{"compound": "InTiTaO₆", "space_group": "No. 7", "method": "HSE", "ΔEf [eV/atom]": -2.6}
{"compound": "Pb₃Bi₂Te₆", "space_group": "No. 166", "method": "r2SCAN+rVV10", "cell volume per atom [Å^3/atom]": 35}
{"compound": "AcAu₂Si₂", "space_group": "No. 139", "method": "r²SCAN", "magnetic moment per atom [μB per atom]": 0.0}
{"compound": "Na7TaAs4", "space_group": "P-43m", "method": "r2SCAN+rVV10", "static εr": 16}